r2SCAN meta-GGA run on Hf2TiN2(001) [C2/m], 5.6 Å slab finished: mean NN distance = 2.021 Å, separation of the film's two opposite outermost atomic planes = 4.271 Å, shortest nearest-neighbor distance = 1.909 Å
r2SCAN+D3(BJ) run on Ga4S3Te3 [Cm], sheet, 2 layers finished: mean NN distance = 2.434 Å, thickness between the outermost atoms = 16.63 Å, average interlayer spacing = 9.818 Å
r2SCAN meta-GGA run on MgLaPdAg [R3m], (11-20) surface, 4.6 Å film finished: mean NN distance = 2.773 Å, separation of the film's two opposite outermost atomic planes = 3.228 Å, shortest nearest-neighbor distance = 2.660 Å
r2SCAN meta-GGA run on Hf2Ru(110) [P4/mmm], 6.8 Å slab finished: mean NN distance = 2.758 Å, separation of the film's two opposite outermost atomic planes = 4.604 Å, shortest nearest-neighbor distance = 2.662 Å
r2SCAN meta-GGA run on La2PtCuGe4 [Amm2], (010) surface, 4.3 Å film finished: mean NN distance = 2.607 Å, separation of the film's two opposite outermost atomic planes = 2.891 Å, shortest nearest-neighbor distance = 2.413 Å
r2SCAN meta-GGA run on Mg3Au2In(101) [P4/mmm], 9.5 Å slab finished: mean NN distance = 2.791 Å, separation of the film's two opposite outermost atomic planes = 7.957 Å, shortest nearest-neighbor distance = 2.681 Å
r2SCAN meta-GGA run on SrMgPdGe2(100) [I-4m2], 6.4 Å slab finished: mean NN distance = 2.662 Å, separation of the film's two opposite outermost atomic planes = 4.841 Å, shortest nearest-neighbor distance = 2.439 Å
DFT (PBEsol) run on Cs2LiFeCl6, (110) film, thickness ≈ 14 Å, I substituted for the outermost Cl finished: mean NN distance = 2.640 Å, thickness between the outermost atoms = 14.92 Å, distance from a substituted site to the nearest host atom in the film = 2.728 Å
HSE06 hybrid DFT run on BeGeN2(100) [Pna21], 5.1 Å slab finished: mean NN distance = 1.643 Å, separation of the film's two opposite outermost atomic planes = 3.404 Å, shortest nearest-neighbor distance = 1.568 Å
r2SCAN meta-GGA run on rock-salt GaN [Fm-3m], (110) surface, 13.4 Å film finished: mean NN distance = 2.048 Å, separation of the film's two opposite outermost atomic planes = 11.79 Å, shortest nearest-neighbor distance = 1.977 Å
DFT (PBEsol) run on TaWO4, (100) film, approximately 8 Å in thickness, {001}-oriented in the parent tetragonal frame, ruthenium in place of the outermost tantalum finished: mean NN distance = 1.925 Å, thickness between the outermost atoms = 7.136 Å, distance from a substituted site to the nearest host atom in the film = 1.984 Å
r2SCAN meta-GGA run on YAu2Ga2 [P4/nmm], (100) surface, 10.6 Å film finished: mean NN distance = 2.676 Å, separation of the film's two opposite outermost atomic planes = 9.403 Å, shortest nearest-neighbor distance = 2.472 Å